Simulation summary

Compound & Space group & System & Functional & Remark & Result \\
\hline
SrCa2O3 & P-3m1 & O vacancy, site 1b at 0 0 0.5 & r2SCAN with HSE06 band edges & further charges may be stable & transition level ε(+1/+2) measured from the VBM 2.27 eV; transition level ε(+1/+2) measured down from the CBM 2.73 eV; transition level ε(0/+1) measured from the VBM 3.93 eV; transition level ε(0/+1) measured down from the CBM 1.08 eV \\
LaCO & C2/m, #12 & oxygen vacancy defect (Vac$_{O}$) & r2SCAN with HSE06 band edges & further charges may be stable & unpaired electron count at charge +2 0.00; unpaired electron count at charge +1 1; unpaired electron count at charge 0 0.00 \\
hexagonal La$_2$O$_3$ & - & C$_{i}$ migration, 4+ charge state & RPA+ on r2SCAN's orbitals & The lowest form's or the saddle's largest moves, in the smaller cell and then in HSE06, add up to over 0.8 Å, so HSE06's value is less sure; this method missed its lab check & hopping barrier within the (0 0 1) plane 1.49 eV \\
Sc$_6$FeAs$_2$ & P$\bar{6}$2m, #189 & (10$\bar{1}$0) surface, Sc-terminated, with As beneath & DFT (r2SCAN) & - & local magnetic moment of the topmost Fe atoms 2.26 μ_B \\
InP & - & silicon-sulfur pair (Si$_{In}$–S$_{P}$) & DFT (r2SCAN) & - & lowest energy found relative to the nearest-neighbour configuration for defects 4.9 Å apart in charge state +2 -0.42 eV \\
sapphire (Al$_2$O$_3$) & - & neutral aluminum vacancy defect (Vac$_{Al}$), Al-rich conditions & DFT (r2SCAN) & - & formation energy of the unrelaxed defect 14.28 eV; net magnetic moment change Δμ 3 μ_B \\
ordered Hf$_{0.75}$Ti$_{0.25}$N & Pm$\bar{3}$m, #221 & (1 1 0) surface, terminated by half a layer of Hf$_2$N$_2$, with HfTiN$_2$ beneath & DFT (r2SCAN) & - & direction-averaged surface stress (tensile positive) 3.2 N/m \\
ordered Mg$_{0.5}$Zn$_{0.5}$Se & Pmc2$_1$, #26 & (1 1 0) surface, MgZnSe$_2$-terminated, with MgZnSe$_2$ beneath & r2SCAN+rVV10 & - & occupied surface-state energy relative to the VBM 0.13 eV; direction-averaged surface stress (tensile positive) 0.1 N/m \\
TiOCl & Pmmn, #59 & neutral titanium vacancy defect (Vac$_{Ti}$), Ti-rich conditions & r2SCAN+U+rVV10 & - & net magnetic moment change Δμ 2 μ_B \\
tetragonal SrTiO$_3$ & - & Cu$_{i}$ migration, 1+ charge state & DFT (r2SCAN) & - & migration barrier in all three dimensions 1.15 eV \\
orthorhombic LaRhO$_3$ & - & hydrogen interstitial defect (H$_{i}$) & hybrid DFT (HSE06) & - & transition level ε(0/+1) measured from the VBM 1.71 eV; transition level ε(0/+1) measured down from the CBM 0.43 eV \\
SrCa2BiN & P4/mmm & La on Ca's site & r2SCAN+rVV10 with HSE06 band edges & - & transition level ε(0/+1) measured from the VBM 0.82 eV; transition level ε(0/+1) measured down from the CBM 0.01 eV \\
MoIr$_{0.733}$Rh$_{0.267}$ & Pmma, #51 & statistically disordered mixed crystal & DFT (r2SCAN) & - & cell volume per atom 14.7 Å³ per atom \\
Tb$_2$RuB$_6$ & Pbam, #55 & (B_Ru + Ru_B) defect complex, charge: 0 & DFT (r2SCAN) & - & close anti-site pair energy 4.15 eV \\
YCrSeO$_6$ & P$\bar{3}$1c, #163 & (10$\bar{1}$2) surface, O-terminated, with 2 O, O, CrSe and 2 O beneath & r2SCAN+U & - & computed surface band gap 0.88 eV \\
Ag$_2$FeGeSe$_4$ & Pmn2$_1$, #31 & (1 1 0) surface, Fe-terminated, with Se beneath & DFT (r2SCAN) & - & local magnetic moment of the topmost Fe atoms 3.32 μ_B \\
Pb$_4$ZrTi$_3$O$_{12}$ & I4mm, #107 & (3 1 0) surface, terminated by half a layer of O, with Pb$_2$Ti$_2$O$_2$ beneath, from the bulk band edges & DFT (r2SCAN) & - & IP 6.12 eV \\
β-Ga$_2$O$_3$ & - & sulfur-fluorine pair (S$_{O}$–F$_{O}$) & hybrid DFT (HSE06) & the host may rearrange around F_O–S_O(+5); F_O–S_O(+5) may not be converged & transition level ε(+3/+5) measured from the VBM 0.94 eV; transition level ε(+3/+5) measured down from the CBM 3.24 eV \\
sinoite (Si$_2$ON$_2$) & - & manganese incorporated on the silicon sublattice (Mn$_{Si}$), in the growth limit that most favours this defect & r2SCAN with HSE06 band edges & further charges may be stable & formation energy at the VBM for charge state +1 1.42 eV; formation energy at the VBM for charge state 0 2.98 eV; formation energy at the VBM for charge state -1 5.64 eV; formation energy at the VBM for charge state -2 9.79 eV; formation energy at the VBM for charge state -3 16.51 eV \\
ZnBeSi2N4 & I-4 & Ni on Zn's site, in the growth that favours it most & r2SCAN with HSE06 band edges & - & formation energy with the Fermi level at midgap 1.69 eV \\
BiInTe$_2$ & R3m, #160 & bismuth vacancy defect (Vac$_{Bi}$) & r2SCAN+rVV10 with HSE06 band edges & further charges may be stable; The perfect crystal gains by a distortion that a defect or a carrier set off in another calculation, so it is probably unstable at 0 K, and these numbers are for the undistorted form & transition level ε(−1/0) measured from the VBM 0.00 eV; transition level ε(−1/0) measured down from the CBM 0.15 eV; transition level ε(−2/−1) measured from the VBM 0.00 eV; transition level ε(−2/−1) measured down from the CBM 0.14 eV; transition level ε(−3/−2) measured from the VBM 0.01 eV; transition level ε(−3/−2) measured down from the CBM 0.14 eV \\
Ba$_2$GeAs$_2$ & P2$_1$/c, #14 & arsenic vacancy defect (Vac$_{As}$), 4e site (0.24, 0.1, 0.67) & r2SCAN+rVV10 with HSE06 band edges & - & unpaired electron count at charge +1 0.00; unpaired electron count at charge 0 1; unpaired electron count at charge -1 0.00 \\
Ba3NiAu & C2/m & (001) surface, ending in Au over Ba & r2SCAN+rVV10 & - & direction-averaged surface stress (tensile positive) -0.1 N/m \\
BN & P63/mmc & V migration by the interstitial mechanism, hexagonal, charge +2, unpaired electrons: 3 & DFT (r2SCAN) & - & barrier to migration along the (0 0 1) plane 1.50 eV \\